Computed values

Formula  Symmetry  Case  Functional  Remark  Result  experimental value
BaPBiO6  #149  on the lattice of BaVBiO6  r2SCAN+D3(BJ)-ATM  doubtful  direction-averaged optical dielectric constant 4.478; directionally averaged long-wavelength refractive index 2.116  -
Rb6Au4BrCl  I4/mmm  -  MACE-MPA-0 (machine-learned potential)  -  bulk elastic modulus 12 GPa  -
IrPtNi2Ge2  #99  -  r²SCAN  -  calculated band gap 0.00 eV  -
LaCoH6  R-3m  -  LDA  -  low-frequency dielectric constant 28.4  -
Be3CdZn3S7  #160  -  PBEsol  -  Debye temperature derived from elastic moduli 402.8 K  -
Ga7N5As2  #160  -  r²SCAN  -  heat of formation -0.33 eV per atom  -
TaCuAl2  #123  -  r²SCAN  -  Debye temperature derived from elastic moduli 456.8 K  -
SrPt2Al9  P6/mmm  -  MACE-MPA-0 (machine-learned potential)  -  volume 19.3 Å3/atom  -
Co4Pt5  #139  -  r²SCAN  -  heat of formation -0.12 eV per atom  -
rocksalt ScS  -  -  PBEsol  -  mean density of states in a window of roughly ±0.4 eV centred on E_F 0.503 states/eV per atom; maximum zone-centre phonon frequency ω_max of the modelled cell 338.7 cm-1  -
La2NiCuC  P4/mmm  -  r²SCAN  -  mean density of states in a window of roughly ±0.2 eV centred on E_F 0.795 states/eV per atom; unscreened plasma energy averaged over polarisation directions 4.312 eV; basal-plane Drude plasma energy ħω_p 3.662 eV; Drude plasma frequency for light polarized along c 5.381 eV; ρ_0λ averaged over transport directions 11.87 10⁻¹⁶ Ω m²; ρ_0λ within the basal plane 16.81 10⁻¹⁶ Ω m²  -
NiPtSn2  #164  -  r²SCAN  -  theoretical density 10.95 g/cc; mean nearest-neighbour distance 2.628 angstrom; unit-cell parameter a 4.048 angstrom; lattice constant c 5.247 angstrom; mean distance d_avg of the 6 nearest atoms from the Sn site 2.682 angstrom  -
InGeS3  #162  -  r2SCAN+rVV10  -  calculated minimum direct energy gap 1.826 eV  -
Pb4SnS4Se  R-3m  +2% biaxial strain in the (0001) plane  PET-MAD-S 1.6 (machine-learned potential)  -  lowest Γ-point phonon frequency excluding acoustic modes (imaginary reported as negative) -44.81 cm-1  -
AgInSe2  R-3m  +1.5% uniaxial strain along [1-100]  PBEsol  -  lowest Γ-point phonon frequency excluding acoustic modes (imaginary reported as negative) 44.22 cm-1  -
AuGaTe2  #1  -  rVV10  without LO-TO splitting  highest optical phonon frequency at Γ 200 cm-1  -
La4PAsSb2  #10  -1% uniaxial strain along [001]  PET-OMat-S (machine-learned potential)  without LO-TO splitting  highest optical phonon frequency at Γ 201 cm-1  -
Rb2BeO2  #139  -  SCAN+rVV10  -  heat of formation -1.97 eV per atom  -
CaIr2SiP  I4mm  -  PBEsol  -  calculated band gap 0.00 eV  -
K2CaCl4  #12  -1% biaxial strain in the (010) plane  r²SCAN  without LO-TO splitting  highest optical phonon frequency at Γ 260 cm-1  -
Zn2TiGeO6  R3  -  SevenNet-l3i5+D3(BJ) (machine-learned potential)  -  heat of formation -1.99 eV per atom  -
SnGeSi4  #119  -  GAM  -  polycrystalline shear wave velocity 3.917 km s⁻¹; Debye temperature derived from elastic moduli 452.6 K  -
CaLaPdCu  #38  -  HSE06  -  mean density of states in a window of roughly ±0.2 eV centred on E_F 0.557 states/eV per atom; Fermi-surface average of v_F 4.317 10⁵ m/s  -
Cd2Mg2SSe3  #156  -  SevenNet-0 (machine-learned potential)  without LO-TO splitting  highest optical phonon frequency at Γ 328 cm-1  -
CsCa2TaO5  #71  -  HSE06  -  calculated band gap 4.79 eV  -
Fe7Pt  #229  -  PBEsol  without LO-TO splitting  highest optical phonon frequency at Γ 319 cm-1  -
sulvanite-type Cu3VTe4  #215  -  DD-RSH-CAM  doubtful: the step to a band edge, which was taken from another method's bands, may not hold here  calculated minimum direct energy gap 1.527 eV  -
zinc-blende HgSe  F-43m  -  N12  -  calculated band gap 0.00 eV  band gap 0.0 eV (zero-gap material)
In2GaAlO6  #187  +2.4% biaxial strain in the (0001) plane, other dimensions held  r²SCAN  -  mean nearest-neighbour distance 1.988 angstrom; shortest In nearest-neighbour distance 2.217 angstrom; longest center-to-vertex distance in the In coordination polyhedron 2.218 angstrom  -
MgY2Ag  #225  -  r²SCAN  -  intrinsic resistivity at 300 K 45.3 μΩ-cm  -
TaPt3  #221  -  rev-vdW-DF2  -  lowest Γ-point phonon frequency excluding acoustic modes (imaginary reported as negative) 100.3 cm-1  -
NiSe2  #164  -1.2% biaxial strain in the (0001) plane  HISS+SOC  -  mean density of states in a window of roughly ±0.2 eV centred on E_F 0.321 states/eV per atom; Fermi-surface average of v_F 5.235 10⁵ m/s  -